At the LAK on r2SCAN geometries level, an O atom (bonded to 1 Ga and 2 Zn at 1.82 to 2.03 Å) in amorphous Ga-Zn oxide (Ga:Zn = 2:1) (defect-free, quenched sample 6) (remark: such values missed their lab check; a learned potential made the glass) shows a ¹⁷O quadrupolar coupling constant C_Q of 4.94 MHz.
At the r2SCAN on r2SCAN+rVV10 geometries level, an N atom (in H3NSi3; bonded to 3 Si, and to 2 Ta of the surface) of reacted trisilylamine (split into H3NSi3 (on Ta) and 6 × H (on Ta)) on adsorbate-free Ta(110) (adsorbate coverage of 0.81 per nm²) (remark: other products may be lower) shows a ground-state q_Bader(N) of -2.21 e, a Bader atomic charge q(N) in the core-hole final state, hole charge counted of -1.74 e and a change in adsorbate Bader electron population from the ground state to the core-hole state (overestimates electron transfer) of 0.90.
At the HSE06 level, an As vacancy near the interface of Al2O3 on As-terminated In0.5Ga0.5As(001) (9.7 Å into the In0.5Ga0.5As from interface 1, the upper As-terminated (001) face of In0.5Ga0.5As against Al2O3, at a site bonded to 2 Ga + 2 In) (remark: one site in one model; one charge is only metastable; the defect moves or rebonds away from this site; not converged with the cell's size; this method missed its lab check) shows an Et − Ev (-2/-3), a-Al2O3 of 4.91 eV and a (-2/-3) charge transition level below the CBM of amorphous Al2O3 of 0.52 eV.
At the ωB97M-V/SMD//B3LYP-D4 with no outer waters level, the aqueous conversion of [Ti(NH3)(H2O)6]⁴⁺ (capped trigonal prismatic, singlet) to [Ti(NH3)(H2O)7]⁴⁺ (square antiprismatic, singlet) (water in the balanced reaction taken as liquid) (remark: not checked against measurements) shows a standard ΔG at 25 °C of 4.3 kJ/mol.
At the r2SCAN on r2SCAN+rVV10 geometries level, a substrate-free film of 6 cation layers cut parallel to (0001) from a wurtzite-type ZnO crystal (P63mc) ((2×2) surface cell, NH2⁻ on the positive face and H⁺ on the negative face, 3 of each added per 36 Å²) (remark: not checked against measurements; the relaxation didn't fully converge; unsure, as the film's gap is nearly or fully closed in r2SCAN+rVV10; includes the effect of the field from its faces' net charge; the bare film is only metastable) shows a ΔE per surface charge pair added by NH3 uptake, vs. the bare slab (negative if favorable) of -1.178 eV.
According to r2SCAN+rVV10 with HSE06 band edges, a Nb-for-Cd substitution in cadmoselite (cadmium selenide) has a ZPL energy for electron capture by the +2 charge state of 0.92 eV, a Franck–Condon shift for electron capture at charge +2 of 0.29 eV, an average phonon energy ⟨ħω⟩ for electron trapping at a defect of charge +2 of 24 meV, a Huang–Rhys factor (lower bound) for electron capture in the +2 charge state of 12.2, a configuration-coordinate crossing-point barrier for electron capture by the +2 charge state of 0.34 eV and an emission FWHM at room temperature for electron capture in charge state +2 of 0.30 eV.
According to ωB97M-V//ωB97X-D3(BJ), the BCl2 + NiPr2 dissociation channel of the isolated BCl2(NiPr2) molecule (remark: not checked against measurements) has a bond dissociation energy (BDE) at 0 K of 5.30 eV.
At the RPBE-D3(0) on r2SCAN+rVV10 geometries level, one N2 molecule on free-standing graphene with a divacancy whose 4 rim atoms are replaced by N (remark: r2SCAN+rVV10 missed its lab check on the few such cases measured; one such state, which may not be the lowest) shows an energy of the dissociated, chemisorbed fragments relative to the free molecule of 4.88 eV.
At the r2SCAN+rVV10 level, the reaction Si-O + HBr → Si-Br + H-O of one molecule with one Si-O bond in normal-density SiO2 continuous random network generated by bond switching (Si–O site (1.63 Å, chosen for a low product energy), transition state: attacked Si bonded to 4 O, leaving O to 2 Si, angle 133° relative to the bond) (remark: the glass is a bond-switching model) shows an interatomic distance from the attacked Si center to the leaving-group O of 1.83 Å, an internuclear distance r between the attacked silicon and the bromine of the attacking molecule of 2.70 Å, a r(Br_mol···H_transferred) of 1.92 Å and a d(O_leaving–H_transferred) of 1.05 Å.
According to RPBE//rev-vdW-DF2, dissociation of adsorbed Al(iPr-amd)I2 into adsorbed AlI2 and adsorbed iPr-amd on Al-terminated Ni2Al3(10-11) (iPr-amd: N,N'-diisopropylacetamidinate) (remark: the barrier may be far too high, as the path may not begin at the reactant's lowest pose; only an estimate, as no saddle converged) has a transition-state energy relative to the gas-phase reactant of 1.04 eV.
At the ωB97M-V//ωB97X-D3(BJ) level, the gas-phase protolysis Pt(acac)2 + (CH3)2NNH2 → Pt(CH3N(CH3)NH)(acac) + Hacac (Hacac: acetylacetone (enol), acac: acetylacetonate) (remark: this method missed its lab check on activation energies; part of the path wasn't followed, so the barrier may be higher) shows an enthalpic barrier at 298 K from infinitely separated reactants along the singlet reaction path of 87.8 kJ/mol.
According to DD-PBE0 on HSE06 geometries, an Al-for-Hf substitution adjacent to a F-for-O substitution in polar orthorhombic hafnium oxide in Pca2_1, No. 29 (charge -1, spin 1/2, on the O site with 3 Hf at a mean 2.10 Å, about C1 symmetry, nucleus: F with 1 Al at 1.94 Å and 2 Hf at 2.40 to 2.47 Å, part of the defect, 2.47 Å from the atom with the most spin) (remark: this charge is never the stable one; the electron may be partly the host's own) has an isotropic ¹⁹F hyperfine coupling constant of 248 MHz, a ¹⁹F axial hyperfine parameter (A∥ − a_iso)/2 of 27.5 MHz and a N↑ − N↓ in the atom's Voronoi cell of 0.067 electrons.
According to HISS, a C vacancy with added H near the interface of nitrided SiO2 on the polar faces of 4H-SiC (interface 1, nitrided SiO2 against the Si face ((0001)) of 4H-SiC, 3.8 Å into the 4H-SiC) (remark: one site in one model; shallow levels aren't counted; the passivant doesn't stay bonded at the defect; the defect moves or rebonds away from this site) has a favoured charge state with the Fermi energy at the 4H-SiC VBM of 3 e and a q at EF = E_CBM (4H-SiC) of -1 e.
According to r2SCAN+rVV10//rev-vdW-DF2, the reaction MoCl5* → MoCl4* + Cl* on Si-terminated tetragonal MoSi2(112) precovered with 6.5 CH3 per nm² (supercell area of 1.24 nm²) (remark: the same calculation in rev-vdW-DF2 missed its lab check on clean surfaces' barriers; the surface itself rearranges; includes a transfer of charge that depends on the cell, and is probably overstated; it may split as it lands; the layer has a lower arrangement that the search missed; may include a further rebuilding of the surface) has an Ea from the adsorbed reactant of 0.61 eV.
According to HSE06 on r2SCAN geometries, an O atom (bonded to 1 In and 2 Ga; 2.69 Å from the defect) at an O vacancy holding one H (charge -1; as H on metal; the missing O was bonded to 1 In and 2 Ga; nearest metals Ga at 1.7 Å, In at 2.0 Å, Ga at 3.0 Å, Ga at 3.5 Å and Ga at 3.5 Å) in In-Ga-O in the amorphous phase (In:Ga at. ratio 1:1) (remark: such values missed their lab check; a learned potential made the glass; it may ionize in a larger cell; metals trap two of the electrons, and in HSE06 such forms are almost never as stable as charge +1; includes a lasting rearrangement of the glass) has a ¹⁷O quadrupolar coupling constant C_Q of 5.49 MHz.
At the rev-vdW-DF2 level, MoO(CH2CHCH2)* → MoO* + CH2CHCH2* on Mo(111) (remark: DFT didn't follow the whole path) shows a Mo-C bond length in the transition state (breaking bond) of 2.28 Å, a ν_imag of the transition state (magnitude, slab frozen) of 264 cm⁻¹, a net adsorbate charge at the transition state from Bader analysis of -1.25 e and an E_ZPE(TS) − E_ZPE(IS) of -0.04 eV.